{"formula": "gas-phase reaction Pb(OEt)4 → PbH(OEt)3 + MeCHO", "xc": "PBE0-D3(BJ)", "remark": "not checked against measurements", "reaction enthalpy at 298 K [kJ/mol]": 51.1, "reaction entropy at 298 K and 1 bar [J/(mol K)]": 178}
{"formula": "gas-phase reaction SiMe3(OMe) + NH3 → SiMe3(NH2) + MeOH", "xc": "r2SCAN-D4//PBE0-D3(BJ)", "remark": "not checked against measurements", "reaction enthalpy at 298 K [kJ/mol]": 52.0}
{"formula": "gas-phase reaction In(NEt2) → In(NHEt) + C2H4", "xc": "CCSD(T)//PBE0-D3(BJ)", "remark": "not checked against measurements", "reaction enthalpy at 298 K [kJ/mol]": 79.3}
{"formula": "bimolecular gas-phase exchange SiBr4 + Al(CH3)3 → SiBr3CH3 + Al(CH3)2Br", "xc": "PW6B95-D3(BJ)//ωB97X-D3(BJ)", "remark": "not checked against measurements", "reaction enthalpy at 298 K [kJ/mol]": -108.7}
{"formula": "the gas-phase reaction MoOF3 + SiH4 → Mo(O)HF2 + SiH3F", "xc": "ωB97M(2)//PBE0-D3(BJ)", "remark": "not checked against measurements", "reaction enthalpy at 298 K [kJ/mol]": -40.9}
{"formula": "gas-phase reaction Ga(NEt2)3 → Ga(NHEt)(NEt2)2 + C2H4", "xc": "CCSD(T)//PBE0-D3(BJ)", "remark": "not checked against measurements", "reaction enthalpy at 298 K [kJ/mol]": 71.6}
{"formula": "bimolecular gas-phase exchange VCl4 + AlH3 → VHCl3 + AlH2Cl", "xc": "PBE0-D3(BJ)//ωB97X-D3(BJ)", "remark": "not checked against measurements", "reaction enthalpy at 298 K [kJ/mol]": -27.8}
{"formula": "the gas-phase reaction MoOF4 + Si(NH2)3 → MoF4 + Si(O)(NH2)3", "case": "second reactant: a molecular model of a K centre, which is a threefold Si with an unpaired electron; surface modeled: silicon nitride", "xc": "ωB97M-V//ωB97X-D3(BJ)", "remark": "not checked against measurements; the pair has a much lower bound form, so the molecule may stay on the site instead", "reaction enthalpy at 298 K [kJ/mol]": 28.9, "Gibbs energy of reaction at 100 °C and 1 bar [kJ/mol]": 18.0, "Gibbs energy of reaction at 200 °C and 1 bar [kJ/mol]": 15.3, "Gibbs energy of reaction at 300 °C and 1 bar [kJ/mol]": 12.7, "Gibbs energy of reaction at 400 °C and 1 bar [kJ/mol]": 10.1}
{"formula": "bimolecular gas-phase exchange AlF3 + AlCl3 → AlClF2 + AlCl2F", "xc": "PW6B95-D3(BJ)//ωB97X-D3(BJ)", "remark": "not checked against measurements", "reaction enthalpy at 298 K [kJ/mol]": -0.6}
{"formula": "gas-phase reaction Se(NHMe)2 → SeH(NHMe) + HN=CH2", "xc": "ωB97M(2)//PBE0-D3(BJ)", "remark": "not checked against measurements", "reaction enthalpy at 298 K [kJ/mol]": 70.8}
{"formula": "the gas-phase reaction Al(C2H5)2(MeCp) → Al(C2H5)(MeCp) + C2H5", "xc": "PBE0-D3(BJ)", "remark": "not checked against measurements", "reaction enthalpy at 298 K [kJ/mol]": 282.3, "reaction entropy at 298 K and 1 bar [J/(mol K)]": 200}
{"formula": "gas-phase reaction Al(CH2CHCH2)I2 → AlI + CH2CHCH2I", "xc": "r2SCAN-D4//PBE0-D3(BJ)", "remark": "not checked against measurements", "reaction enthalpy at 298 K [kJ/mol]": 274.1}